First-principles data

At the r2SCAN meta-GGA level, ErHg2 in P6/mmm shows a net spin magnetic moment with spin-orbit coupling, excluding 4f moments of 0.14 μB per formula unit.
At the r2SCAN meta-GGA level, HoHg2 in P6/mmm shows a net spin magnetic moment with spin-orbit coupling, excluding 4f moments of 0.17 μB per formula unit.
At the r2SCAN+rVV10 level, orthorhombic Ho5Bi3 in Pnma, no. 62 shows a net spin magnetic moment with spin-orbit coupling, excluding 4f moments of 0.30 μB per formula unit.